{"compound": "rhombohedral lithium bismuthate (LiBiO3)", "space_group": "R3c", "method": "DFT (PBEsol)", "enthalpy of formation [eV/atom]": -1.31}
{"compound": "HfZrBi2Br2", "system": "atomically thin sheet", "method": "MACE-MPA-0 (machine-learned potential)", "enthalpy of formation [eV/atom]": -0.64}
{"compound": "trigonal CaGeCO", "space_group": "P3m1", "method": "DFT (PBEsol)", "enthalpy of formation [eV/atom]": 0.01}
{"compound": "rhombohedral Li4CuInSn2", "space_group": "R-3m", "method": "DFT (PBEsol)", "enthalpy of formation [eV/atom]": -0.26}
{"compound": "monoclinic In2B3N3P2", "space_group": "Cm", "method": "PET-OMat-S (machine-learned potential)", "enthalpy of formation [eV/atom]": -0.08}
{"compound": "cubic La2CuHfS6", "space_group": "Fm-3m", "method": "DFT (PBEsol)", "enthalpy of formation [eV/atom]": -1.36}
{"compound": "rhombohedral Sc5N3P2", "space_group": "R-3m", "method": "DFT (PBE)", "remark": "doubtful: it includes the strain energy of another functional's geometry", "enthalpy of formation [eV/atom]": -1.57}
{"compound": "trigonal MgZn3Te4", "space_group": "P3m1", "method": "DFT (PBE)", "enthalpy of formation [eV/atom]": -0.55}
{"compound": "orthorhombic Ta2S5", "space_group": "Pbam", "method": "SevenNet-l3i5+D3(BJ) (machine-learned potential)", "enthalpy of formation [eV/atom]": -0.74}
{"compound": "rhombohedral GeAs2S2Te2", "space_group": "R3m", "method": "rev-vdW-DF2", "enthalpy of formation [eV/atom]": -0.01}
{"compound": "cubic Sb2Sn2O7", "space_group": "Fd-3m", "method": "MACE-MPA-0 (machine-learned potential)", "enthalpy of formation [eV/atom]": -1.53}
{"compound": "HgNb2", "space_group": "P63/mmc", "method": "PW91", "enthalpy of formation [eV/atom]": 0.26}
{"compound": "hexagonal PbMgSSe", "space_group": "P-6m2", "method": "rev-vdW-DF2", "enthalpy of formation [eV/atom]": -0.73}
{"compound": "rock-salt YSe", "space_group": "Fm-3m", "method": "DFT (PBEsol)", "enthalpy of formation [eV/atom]": -1.85}
{"compound": "orthorhombic tungsten tetraboride (WB4)", "space_group": "Immm", "method": "rev-vdW-DF2", "remark": "doubtful: it includes the strain energy of another functional's geometry", "enthalpy of formation [eV/atom]": -0.12}
{"compound": "orthorhombic TiRhCoAl", "space_group": "Pmmm", "method": "DFT-LDA", "remark": "doubtful: it includes the strain energy of another functional's geometry", "enthalpy of formation [eV/atom]": -0.75}
{"compound": "trigonal InB5N3P3", "space_group": "P3m1", "method": "DFT-LDA", "remark": "doubtful: it includes the strain energy of another functional's geometry", "enthalpy of formation [eV/atom]": 0.30}
{"compound": "W3VS5Se3", "space_group": "P3m1", "method": "DFT (PBE)", "remark": "doubtful: it includes the strain energy of another functional's geometry", "enthalpy of formation [eV/atom]": -0.76}
{"compound": "rhombohedral thallium gallium ditelluride (TlGaTe2)", "space_group": "R-3m", "method": "DFT (PBE)", "enthalpy of formation [eV/atom]": -0.22}
{"compound": "OsFe3B4", "space_group": "Pm", "method": "r2SCAN meta-GGA", "remark": "doubtful: it includes the strain energy of another functional's geometry", "enthalpy of formation [eV/atom]": -0.17}
{"compound": "orthorhombic Ga2AlPAs2", "space_group": "Imm2", "method": "DFT (PBE)", "enthalpy of formation [eV/atom]": -0.42}
{"compound": "orthorhombic ZnGePAs", "space_group": "I2_12_12_1", "method": "DFT-LDA", "enthalpy of formation [eV/atom]": -0.10}
{"compound": "orthorhombic K2SnBr3I3", "space_group": "Fmm2", "method": "DFT-LDA", "enthalpy of formation [eV/atom]": -1.29}
{"compound": "C15 CaAl2", "space_group": "Fd-3m", "method": "rSCAN", "remark": "doubtful: it includes the strain energy of another functional's geometry", "enthalpy of formation [eV/atom]": -0.38, "experiment": "formation enthalpy -100 kJ/mol"}